First-principles data

Within HSE06 ΔSCF on r2SCAN geometries, an O atom (of a hydroxyl; neighbours Zn at 2.01 Å (which has 4 O), In at 2.28 Å (6 O), In at 2.30 Å (5 O); H at 0.987 Å; 0.99 Å from the defect) at interstitial H (charge +1; as a hydroxyl; nearest metals Zn at 2.4 Å, In at 2.6 Å, In at 2.7 Å, Zn at 2.9 Å and Zn at 3.0 Å) in a-InGaZnO4 model prepared by cooling at 3 K/ps (remark: a learned potential made the glass; without the cell's charged background, about 0.2 eV higher per unit of positive charge) is found to have an EB(O 1s) − ⟨EB(O 1s, defect-free film)⟩ of 1.85 eV.
An O atom (bonded to O and Si of the surface) of adsorbed atomic O on amorphous SiO2 bearing 4.1 OH groups per square nanometer (adsorption density 0.69 nm⁻²) was studied in HSE06 ΔSCF on r2SCAN+rVV10 geometries (remark: not checked against measurements; one small patch, and a learned potential made the glass; the surface is metastable, as it has a lower form; a bond of the surface opens; less sure, as electrons probably drifted into a level that the hole pulls down), where its oxygen 1s core-electron binding energy shift (ΔCEBE) from O bonded to 2 H in gaseous H2O equals -0.36 eV.
An O atom (bonded to 2 Ti at 1.99 to 2.14 Å and 2 Zr at 2.17 to 2.23 Å; 1.8 Å into the monoclinic ZrO2(010) from the electrode's outer plane) in a stack of TiN(001)/m-ZrO2(010)/TiN(001) stack with 5.5 extra O atoms per nm² was studied in LAK ΔSCF on r2SCAN geometries (remark: atoms' shifts narrowly missed their lab check; one small model of the interface; the shift's zero is unsure by a few tenths of an eV), where its oxygen 1s binding energy minus its average over the monoclinic ZrO2(010) region 3 to 5.5 Å away from the metal equals -0.32 eV.
Within PBEsol ΔSCF on r2SCAN+rVV10 geometries, an O atom (bonded to C; O-C 1.16 Å) of intact adsorbed Co(CO)3(NO) on NiSi(010) (clean surface, Pnma indexing, b = shortest axis) (adsorption density 0.89 nm⁻²) (remark: not checked against measurements; the thin slab distorts; the surface is metastable, as it has a lower form; partly dissociated, with a bond stretched by over 18%; a bond of the surface opens) is found to have a BE(O 1s) + Φ(adsorbate-free surface) − BE(O 1s, O bonded to C in Co(CO)3(NO) gas) of -3.58 eV.
Within HSE06 ΔSCF on r2SCAN geometries, an O atom (of a hydroxyl; neighbours In at 2.18 Å (which has 5 O), In at 2.25 Å (5 O), In at 2.29 Å (6 O); H at 1.007 Å; 1.01 Å from the defect) at interstitial H (charge +1; as a hydroxyl; nearest metals In at 2.5 Å, In at 2.7 Å, In at 2.7 Å, Ga at 2.8 Å and Ga at 2.9 Å) in amorphous In-Ga oxide (In:Ga = 3:1) (remark: a learned potential made the glass; includes a lasting rearrangement of the glass; without the cell's charged background, about 0.2 eV higher per unit of positive charge) is found to have an EB(O 1s) − ⟨EB(O 1s, defect-free film)⟩ of 1.75 eV.
Within r2SCAN ΔSCF, Sn on Hf's site next to interstitial O in monoclinic HfO2 [P21/c] (charge +2, atom: O with 2 O at 1.46 to 1.51 Å and 2 Hf at 2.26 to 2.60 Å, part of the defect) (remark: such values missed their lab check; less sure, as charge may have moved towards the hole) is found to have an O 1s binding energy minus its site-averaged value in the defect-free lattice of 5.47 eV and a final-state relaxation contribution to the O 1s BE shift from the perfect-lattice O site average of -0.65 eV.
Within HSE06 ΔSCF on r2SCAN geometries, an O atom (neighbours Ga at 1.88 Å (which has 4 O), Zn at 1.92 Å (4 O), Zn at 1.95 Å (4 O)) in amorphous In-Ga-Zn oxide (In:Ga:Zn = 1:2:1) (defect-free, quenched sample 4) (remark: not checked against measurements; a learned potential made the glass) is found to have an EB(O 1s) − ⟨EB(O 1s, defect-free film)⟩ of -0.29 eV.
Within LAK ΔSCF on r2SCAN geometries, an O atom (neighbours Ga at 1.83 Å (which has 4 O), Zn at 2.06 Å (4 O), In at 2.14 Å (5 O), Zn at 2.16 Å (5 O); 2.58 Å from the defect) at an O vacancy (charge +2; the missing O was bonded to 2 In and 1 Ga; nearest metals In at 2.2 Å, Ga at 2.3 Å, In at 2.6 Å, In at 3.0 Å and Ga at 3.4 Å) in amorphous In-Ga-Zn oxide (In:Ga:Zn = 3:2:1) (remark: not checked against measurements; a learned potential made the glass; without the cell's charged background, about 0.2 eV higher per unit of positive charge) is found to have an EB(O 1s) − ⟨EB(O 1s, defect-free film)⟩ of 0.61 eV.
Within r2SCAN ΔSCF on HSE06 geometries, an O atom (bonded to 1 Ga at 1.84 Å, 2 Zn at 2.00 to 2.05 Å and 1 In at 2.16 Å; 3.6 Å into the amorphous InGa3Zn2O8 from the interface) in a stack of amorphous InGa3Zn2O8 capped with amorphous HfO2 (remark: atoms' shifts narrowly missed their lab check; one small model of the interface) is found to have an oxygen 1s binding energy minus its average over the interior of the amorphous InGa3Zn2O8 layer of -0.36 eV.
Within RPBE ΔSCF on r2SCAN+rVV10 geometries, an O atom (bonded to C; O-C 1.14 Å; one of 3 alike) of intact adsorbed Mo(CO)6 on Mo(110), with half a layer of O in threefold hollows (2×1) (coverage 0.89 per nm²) (remark: not checked against measurements; at best metastable, as a reacted form is lower) is found to have a chemical shift ΔEb of the O 1s photoelectron line against C-bonded O in Mo hexacarbonyl vapour, on adding the substrate's work function before adsorption of -1.95 eV.
Within PBEsol ΔSCF on r2SCAN geometries, the (H_i–V_Si) defect complex in zircon-type HfSiO4 (charge -3, atom: O with 1 H at 0.98 Å and 2 Hf at 2.04 to 2.16 Å, 1.0 Å from the defect) (remark: such values missed their lab check) is found to have a ΔEB(O 1s) relative to the perfect crystal of -1.19 eV.
Within LAK ΔSCF on r2SCAN geometries, a hydroxyl's O at interstitial H (charge -1; with two electrons trapped on metals) in amorphous In-Ga-Zn-O (In:Ga:Zn = 2:1:2) (remark: a learned potential made the glass; without the cell's charged background, about 0.2 eV higher per unit of positive charge; most sites may ionize in a larger cell; some sites aren't minima in HSE06; most sites include a lasting rearrangement of the glass; most sites are probably less stable than at charge +1) is found to have an avg. ΔBE(O 1s) (16 sites, vs. mean O BE of the defect-free film) of 1.04 eV, a minimum ΔEB(O 1s) over 16 sites, referenced to the mean for O in the defect-free film of 0.09 eV, a highest of 16 site-resolved oxygen 1s binding-energy shifts, with the oxygen mean in the defect-free film taken as zero of 1.86 eV, a mean O 1s binding-energy shift of the 3 sites coordinated by 2 In and 1 Zn, referenced to the mean for O in the defect-free film of 0.96 eV, a mean O 1s binding-energy shift of the 3 sites coordinated by 1 In and 1 Zn, referenced to the mean for O in the defect-free film of 0.45 eV and a mean O 1s binding-energy shift of the 3 sites coordinated by 1 In and 2 Zn, referenced to the mean for O in the defect-free film of 1.10 eV.
The O atom (of those within 4 Å) whose 1s level changes most at an O vacancy holding two H (charge 0) in amorphous In-Ga-Zn-O (In:Ga:Zn = 3:1:1) was studied in HSE06 ΔSCF on r2SCAN geometries (remark: not checked against measurements; a learned potential made the glass), where its avg. ΔBE(O 1s) (4 sites, vs. mean O BE of the defect-free film) equals 0.11 eV, its minimum ΔEB(O 1s) over 4 sites, referenced to the mean for O in the defect-free film equals -0.52 eV, its highest of 4 site-resolved oxygen 1s binding-energy shifts, with the oxygen mean in the defect-free film taken as zero equals 0.85 eV and its 1-sigma scatter of the oxygen 1s core-electron binding energy shift (ΔCEBE) across 4 sites equals 0.57 eV.
Within r2SCAN ΔSCF, the (V_O–V_O) defect complex in ordered Hf0.5Zr0.5O2 [Pc] (polar orthorhombic phase, Hf and Zr in alternate (001) planes, charge -2, on the O site with 2 Hf at 2.04 to 2.13 Å and 1 Zr at 2.17 Å and the O site with 2 Hf at 2.13 to 2.25 Å and 2 Zr at 2.13 to 2.26 Å, atom: O with 2 Hf at 2.06 to 2.15 Å and 2 Zr at 2.06 to 2.82 Å, 4.4 Å from the defect) (remark: such values missed their lab check) is found to have an O 1s core-level shift relative to the same site in the perfect crystal of -0.64 eV, an O 1s binding energy minus its site-averaged value in the defect-free lattice of -0.43 eV, an initial-state contribution to the O 1s core-level shift relative to the same site in the perfect crystal of -0.62 eV and a screening contribution to the O 1s binding-energy shift with respect to the corresponding site in the pristine crystal of -0.02 eV.
Within HSE06 ΔSCF on r2SCAN geometries, an O atom (neighbours Ga at 1.86 Å (which has 3 O), Ga at 1.87 Å (4 O), In at 2.33 Å (5 O), In at 2.47 Å (6 O); 2.11 Å from the defect) at an O vacancy holding one H (charge +1; as H on metal; the missing O was bonded to 1 In and 2 Ga; nearest metals Ga at 1.7 Å, Ga at 1.9 Å, In at 2.2 Å, Ga at 3.4 Å and In at 3.4 Å) in amorphous In-Ga-Zn-O (In:Ga:Zn = 1:4:1) (remark: not checked against measurements; a learned potential made the glass; without the cell's charged background, about 0.2 eV higher per unit of positive charge) is found to have an EB(O 1s) − ⟨EB(O 1s, defect-free film)⟩ of 0.73 eV.
An O atom (bonded to N) of intact adsorbed NO on bare Ir(111) (coverage 0.98 per nm²) was studied in r2SCAN ΔSCF on r2SCAN+rVV10 geometries (remark: not checked against measurements), where its EB(O 1s) + Φ(adsorbate-free surface) − EB(O 1s of O bonded to 2 H in gas-phase H2O) equals -3.89 eV, its initial-state component of the O 1s XPS chemical shift with respect to O coordinated by 2 H in gaseous H2O, after addition of the adsorbate-free substrate's work function equals 2.24 eV and its final-state (FS) term of the O 1s CLS (ref. O bound to 2 H in H2O gas, adsorbate-free surface WF added) equals -6.13 eV.
An O atom (bonded to 2 Si at 1.62 Å with an angle of 126°; 2.5 Å from the defect's centre; 2.5 Å into the amorphous SiO2 from the Si/SiO2 interface at the channel's upper face) at an O vacancy (charge 0; 2.5 Å into the amorphous SiO2 from the Si/SiO2 interface at the channel's upper face) in a stack of HfO2-on-SiO2 dielectric stack on the (110) surface of silicon was studied in HSE06 ΔSCF (remark: atoms' shifts narrowly missed their lab check; one small model of the interface), where its O 1s BE shift vs. the mean BE inside defect-free a-SiO2 on the channel's top surface equals -0.22 eV.
Within HSE06 ΔSCF on r2SCAN+rVV10 geometries, an O atom (in ClMoO2; bonded to Mo, and to In of the surface; one of 2 alike) of reacted MoO2Cl2 (split into ClMoO2 (on In and O) and Cl (on In)) on pristine bixbyite-type In2O3(111) (adsorption density 0.56 nm⁻²) (remark: not checked against measurements; other products may be lower) is found to have an O 1s binding energy shift relative to O bonded to Mo in gas-phase MoO2Cl2 of -1.93 eV.
An O atom (bonded to 2 H, and to Al of the surface; donating an H bond to F) of intact adsorbed H2O on F-terminated amorphous Al2O3 (7.2 F nm⁻²) (adsorption density 0.90 nm⁻²) was studied in PBEsol ΔSCF on r2SCAN+rVV10 geometries (remark: not checked against measurements; one small patch, and a learned potential made the glass; the surface is metastable, as it has a lower form; a bond of the surface opens), where its oxygen 1s core-electron binding energy shift (ΔCEBE) from O bonded to 2 H in gaseous H2O equals 1.67 eV.
Within r2SCAN ΔSCF, an O atom (neighbours Ga at 1.85 Å (which has 4 O), Zn at 2.03 Å (4 O), In at 2.12 Å (5 O); 3.22 Å from the defect) at an O vacancy (charge 0; the missing O was bonded to 3 In; nearest metals In at 1.3 Å, In at 2.2 Å, In at 3.0 Å, Zn at 3.3 Å and In at 3.3 Å) in amorphous In-Ga-Zn-O (In:Ga:Zn = 5:1:6) (remark: not checked against measurements; a learned potential made the glass; includes a lasting rearrangement of the glass) is found to have an EB(O 1s) − ⟨EB(O 1s, defect-free film)⟩ of -0.08 eV.
An O atom (in MoO2; bonded to Mo, and to 3 W of the surface; one of 2 alike) of the adsorbed product of the step MoO2Cl* → MoO2* + Cl* (earlier: MoO2Cl2 dissociates at its bond to Cl) on uncovered (110) face of tungsten (adsorption density 0.88 nm⁻²) was studied in PBEsol ΔSCF on r2SCAN+rVV10 geometries (remark: not checked against measurements; the product may have lower forms), where its BE(O 1s) + Φ(adsorbate-free surface) − BE(O 1s, O bonded to Mo in MoO2Cl2 gas) equals -2.36 eV.
Within RPBE ΔSCF on r2SCAN+rVV10 geometries, an O atom (in C8H8O2Ru; bonded to C, and to Ru of the surface; one of 2 alike) of reacted tricarbonyl(1,3-cyclohexadiene)ruthenium (split into C8H8O2Ru (on Ru) and CO (on Ru)) on uncovered (0001) face of ruthenium (adsorption density 0.99 nm⁻²) (remark: not checked against measurements; other products may be lower) is found to have a core-level O 1s binding-energy shift (relative to O bonded to C in gaseous Ru(chd)(CO)3, after adding the adsorbate-free surface's work function) of -3.41 eV.
Within r2SCAN ΔSCF on r2SCAN+rVV10 geometries, an O atom (bonded to 2 Si of the surface; accepting an H bond from O) of reacted H2O2 (split into O (on Si), OH (on Si) and H2O (with OH from the slab, with no bond to the surface)) on Si0.5Ge0.5(100) with Si–OH and Ge–H on every dimer, alternating sides along the dimer row (adsorption density 0.82 nm⁻²) (remark: not checked against measurements; one random arrangement of the alloy; other products may be lower) is found to have an O 1s CLS vs. gaseous H2O2 (O site bonded to H and O) of -5.03 eV, an initial-state part of the O 1s shift (relative to O bonded to H and O in gaseous H2O2) of -1.37 eV and a final-state (screening) part of the O 1s shift (relative to O bonded to H and O in gaseous H2O2) of -3.66 eV.
Within RPBE ΔSCF on r2SCAN+rVV10 geometries, an O atom (bonded to C and Si) of intact adsorbed Si(nPr)(OMe)3 on bare Cu(111) (coverage 0.67 per nm²) (remark: not checked against measurements) is found to have a core-level O 1s binding-energy shift (relative to O bonded to C and Si in gaseous Si(nPr)(OMe)3, after adding the adsorbate-free surface's work function) of -0.12 eV.